{"formula": "Sr2Pd3ZnGa4", "sg": "#115", "xc": "r²SCAN", "volume [Å³ per atom]": 20}